When ZrSi2 (Cmcm) (stoichiometric crystal) is calculated with PBEsol + transition-state theory with r²SCAN vibrations (remark: the same calculation in r2SCAN missed its lab check on diffusion in compounds; a lower path may exist), the Arrhenius activation energy at 300 °C of the net-transport (not tracer) diffusivity of whole formula units (along a) is 4.93 eV, the log10 of the net-transport (not tracer) diffusivity of whole formula units in cm²/s at 100 °C (along a) is -65.7, the log10 of the net-transport (not tracer) diffusivity of whole formula units in cm²/s at 300 °C (along a) is -42.5 and the log10 of the net-transport (not tracer) diffusivity of whole formula units in cm²/s at 400 °C (along a) is -36.1.
When TiSi2 (Cmcm) (0.2 at% Si above stoichiometry) is calculated with PBEsol + transition-state theory with r²SCAN vibrations (remark: the same calculation in r2SCAN missed its lab check on diffusion in compounds; leaves out a mechanism that could be faster; a lower path may exist), the Arrhenius activation energy at 300 °C of the net-transport (not tracer) diffusivity of whole formula units (along b) is 4.75 eV, the log10 of the net-transport (not tracer) diffusivity of whole formula units in cm²/s at 100 °C (along b) is -62.8, the log10 of the net-transport (not tracer) diffusivity of whole formula units in cm²/s at 300 °C (along b) is -40.4 and the log10 of the net-transport (not tracer) diffusivity of whole formula units in cm²/s at 400 °C (along b) is -34.2.
We ran PBEsol + transition-state theory with r²SCAN vibrations on PdSi (Pnma) (stoichiometric crystal) (remark: the same calculation in r2SCAN missed its lab check on diffusion in compounds; a lower path may exist) and found that its Arrhenius activation energy at 300 °C of the net-transport (not tracer) diffusivity of whole formula units (along b) is 2.53 eV, its log10 of the net-transport (not tracer) diffusivity of whole formula units in cm²/s at 100 °C (along b) is -35.5, its log10 of the net-transport (not tracer) diffusivity of whole formula units in cm²/s at 300 °C (along b) is -23.6 and its log10 of the net-transport (not tracer) diffusivity of whole formula units in cm²/s at 400 °C (along b) is -20.3.
We ran r²SCAN + transition-state theory with r²SCAN vibrations on Cu3Al (Pmmn) (0.2 at.% excess Al, with the a axis shorter than b) (remark: this method missed its lab check on diffusion in compounds; leaves out a mechanism that could be faster; a lower path may exist) and found that its Arrhenius activation energy at 300 °C of the net-transport (not tracer) diffusivity of whole formula units (along a) is 1.78 eV, its log10 of the net-transport (not tracer) diffusivity of whole formula units in cm²/s at 100 °C (along a) is -27.7, its log10 of the net-transport (not tracer) diffusivity of whole formula units in cm²/s at 300 °C (along a) is -19.4, its log10 of the net-transport (not tracer) diffusivity of whole formula units in cm²/s at 400 °C (along a) is -17.0, its prefactor of the net-transport (not tracer) diffusivity of whole formula units (along a) is 0.0002 cm²/s and its activation volume of the net-transport (not tracer) diffusivity of whole formula units (along a) is 0.82 atomic volumes.
We ran r²SCAN + transition-state theory with r²SCAN vibrations on HfSi (Pnma) (0.2 at% Hf above stoichiometry) (remark: this method missed its lab check on diffusion in compounds; a lower path may exist) and found that its Arrhenius activation energy at 300 °C of the net-transport (not tracer) diffusivity of whole formula units (along c) is 3.78 eV, its log10 of the net-transport (not tracer) diffusivity of whole formula units in cm²/s at 100 °C (along c) is -53.8, its log10 of the net-transport (not tracer) diffusivity of whole formula units in cm²/s at 300 °C (along c) is -35.9, its log10 of the net-transport (not tracer) diffusivity of whole formula units in cm²/s at 400 °C (along c) is -31.0, its prefactor of the net-transport (not tracer) diffusivity of whole formula units (along c) is 0.002 cm²/s and its activation volume of the net-transport (not tracer) diffusivity of whole formula units (along c) is 0.98 atomic volumes.
We ran RPBE + transition-state theory with r²SCAN vibrations on Al5W (P6322) (0.2 at.% excess Al) (remark: the same calculation in r2SCAN missed its lab check on diffusion in compounds; a lower path may exist) and found that its Arrhenius activation energy at 300 °C of the net-transport (not tracer) diffusivity of whole formula units (along c) is 4.72 eV, its log10 of the net-transport (not tracer) diffusivity of whole formula units in cm²/s at 100 °C (along c) is -65.0, its log10 of the net-transport (not tracer) diffusivity of whole formula units in cm²/s at 300 °C (along c) is -42.8 and its log10 of the net-transport (not tracer) diffusivity of whole formula units in cm²/s at 400 °C (along c) is -36.6.
We ran PBEsol + transition-state theory with r²SCAN vibrations on ScAl (Pm-3m) (stoichiometric compound) (remark: the same calculation in r2SCAN missed its lab check on diffusion in compounds; a lower path may exist) and found that its Arrhenius activation energy at 300 °C of the net-transport (not tracer) diffusivity of whole formula units is 3.08 eV, its log10 of the net-transport (not tracer) diffusivity of whole formula units in cm²/s at 100 °C is -40.4, its log10 of the net-transport (not tracer) diffusivity of whole formula units in cm²/s at 300 °C is -25.9 and its log10 of the net-transport (not tracer) diffusivity of whole formula units in cm²/s at 400 °C is -21.9.
When Zr3Al (Pm-3m) (stoichiometric crystal) is calculated with r²SCAN + transition-state theory with r²SCAN vibrations (remark: this method missed its lab check on diffusion in compounds; leaves out a mechanism that could be faster; a lower path may exist), the Arrhenius activation energy at 300 °C of the net-transport (not tracer) diffusivity of whole formula units is 3.94 eV, the log10 of the net-transport (not tracer) diffusivity of whole formula units in cm²/s at 100 °C is -51.4, the log10 of the net-transport (not tracer) diffusivity of whole formula units in cm²/s at 300 °C is -32.8, the log10 of the net-transport (not tracer) diffusivity of whole formula units in cm²/s at 400 °C is -27.6, the prefactor of the net-transport (not tracer) diffusivity of whole formula units is 80 cm²/s and the activation volume of the net-transport (not tracer) diffusivity of whole formula units is 0.64 atomic volumes.
When Pt2Al3 (P-3m1) (stoichiometric crystal) is calculated with RPBE + transition-state theory with r²SCAN vibrations (remark: the same calculation in r2SCAN missed its lab check on diffusion in compounds; a lower path may exist), the Arrhenius activation energy at 300 °C of the net-transport (not tracer) diffusivity of whole formula units (in the basal plane) is 3.34 eV, the log10 of the net-transport (not tracer) diffusivity of whole formula units in cm²/s at 100 °C (in the basal plane) is -45.2, the log10 of the net-transport (not tracer) diffusivity of whole formula units in cm²/s at 300 °C (in the basal plane) is -29.5 and the log10 of the net-transport (not tracer) diffusivity of whole formula units in cm²/s at 400 °C (in the basal plane) is -25.1.
When Al3Li (Pm-3m) (0.2 at% Li above stoichiometry) is calculated with r²SCAN + transition-state theory with r²SCAN vibrations (remark: this method missed its lab check on diffusion in compounds; a lower path may exist), the Arrhenius activation energy at 300 °C of the net-transport (not tracer) diffusivity of whole formula units is 1.76 eV, the log10 of the net-transport (not tracer) diffusivity of whole formula units in cm²/s at 100 °C is -24.3, the log10 of the net-transport (not tracer) diffusivity of whole formula units in cm²/s at 300 °C is -16.6, the log10 of the net-transport (not tracer) diffusivity of whole formula units in cm²/s at 400 °C is -14.3, the prefactor of the net-transport (not tracer) diffusivity of whole formula units is 0.07 cm²/s and the activation volume of the net-transport (not tracer) diffusivity of whole formula units is 0.97 atomic volumes.
When CuAl2 (I4/mcm) (0.2 at% Al above stoichiometry) is calculated with RPBE + transition-state theory with r²SCAN vibrations (remark: the same calculation in r2SCAN missed its lab check on diffusion in compounds; a lower path may exist), the Arrhenius activation energy at 300 °C of the net-transport (not tracer) diffusivity of whole formula units (along c) is 1.08 eV, the log10 of the net-transport (not tracer) diffusivity of whole formula units in cm²/s at 100 °C (along c) is -19.3, the log10 of the net-transport (not tracer) diffusivity of whole formula units in cm²/s at 300 °C (along c) is -14.2 and the log10 of the net-transport (not tracer) diffusivity of whole formula units in cm²/s at 400 °C (along c) is -12.8.
We ran r²SCAN + transition-state theory with r²SCAN vibrations on LuSi (Cmcm) (0.2 at.% excess Si) (remark: this method missed its lab check on diffusion in compounds; a lower path may exist) and found that its Arrhenius activation energy at 300 °C of the net-transport (not tracer) diffusivity of whole formula units (along c) is 3.01 eV, its log10 of the net-transport (not tracer) diffusivity of whole formula units in cm²/s at 100 °C (along c) is -43.1, its log10 of the net-transport (not tracer) diffusivity of whole formula units in cm²/s at 300 °C (along c) is -29.0, its log10 of the net-transport (not tracer) diffusivity of whole formula units in cm²/s at 400 °C (along c) is -25.0, its prefactor of the net-transport (not tracer) diffusivity of whole formula units (along c) is 0.003 cm²/s and its activation volume of the net-transport (not tracer) diffusivity of whole formula units (along c) is 0.50 atomic volumes.
When Ni2Al3 (P-3m1) (0.2 at% Ni above stoichiometry) is calculated with r²SCAN + transition-state theory with r²SCAN vibrations (remark: this method missed its lab check on diffusion in compounds; leaves out a mechanism that could be faster; a lower path may exist), the Arrhenius activation energy at 300 °C of the net-transport (not tracer) diffusivity of whole formula units (along c) is 3.81 eV, the log10 of the net-transport (not tracer) diffusivity of whole formula units in cm²/s at 100 °C (along c) is -53.0, the log10 of the net-transport (not tracer) diffusivity of whole formula units in cm²/s at 300 °C (along c) is -34.2, the log10 of the net-transport (not tracer) diffusivity of whole formula units in cm²/s at 400 °C (along c) is -29.3, the prefactor of the net-transport (not tracer) diffusivity of whole formula units (along c) is 0.2 cm²/s and the activation volume of the net-transport (not tracer) diffusivity of whole formula units (along c) is 1.09 atomic volumes.
When Ni2Si (Pnma) (0.2 at% Ni above stoichiometry) is calculated with RPBE + transition-state theory with r²SCAN vibrations (remark: the same calculation in r2SCAN missed its lab check on diffusion in compounds; a lower path may exist), the Arrhenius activation energy at 300 °C of the net-transport (not tracer) diffusivity of whole formula units (along a) is 2.24 eV, the log10 of the net-transport (not tracer) diffusivity of whole formula units in cm²/s at 100 °C (along a) is -32.1, the log10 of the net-transport (not tracer) diffusivity of whole formula units in cm²/s at 300 °C (along a) is -21.6 and the log10 of the net-transport (not tracer) diffusivity of whole formula units in cm²/s at 400 °C (along a) is -18.6.
When CoSi (P213) (0.2 at% Co above stoichiometry) is calculated with RPBE + transition-state theory with r²SCAN vibrations (remark: the same calculation in r2SCAN missed its lab check on diffusion in compounds; a lower path may exist), the Arrhenius activation energy at 300 °C of the net-transport (not tracer) diffusivity of whole formula units is 1.84 eV, the log10 of the net-transport (not tracer) diffusivity of whole formula units in cm²/s at 100 °C is -30.0, the log10 of the net-transport (not tracer) diffusivity of whole formula units in cm²/s at 300 °C is -21.3 and the log10 of the net-transport (not tracer) diffusivity of whole formula units in cm²/s at 400 °C is -18.9.
We ran RPBE + transition-state theory with r²SCAN vibrations on Ni5Al3 (Cmmm) (0.2 at.% excess Ni, with the a axis shorter than b) (remark: the same calculation in r2SCAN missed its lab check on diffusion in compounds; a lower path may exist) and found that its Arrhenius activation energy at 300 °C of the net-transport (not tracer) diffusivity of whole formula units (along c) is 2.76 eV, its log10 of the net-transport (not tracer) diffusivity of whole formula units in cm²/s at 100 °C (along c) is -37.2, its log10 of the net-transport (not tracer) diffusivity of whole formula units in cm²/s at 300 °C (along c) is -24.6 and its log10 of the net-transport (not tracer) diffusivity of whole formula units in cm²/s at 400 °C (along c) is -21.0.